Simulation summary

With PBE, we obtain for ordered Zr0.5Ti0.5O2 (P2_1/m) a ΔEf of -3.2 eV/atom. Experiment gives ZrTiO4 (Pbcn) a formation enthalpy of -2024.1 kJ/mol (298 K). With SevenNet-l3i5+D3(BJ) (machine-learned potential), we obtain for AlInGa2S6 (R3) (+1.5% uniaxial strain along [11-20]) a volume per atom of 19 Å^3/atom.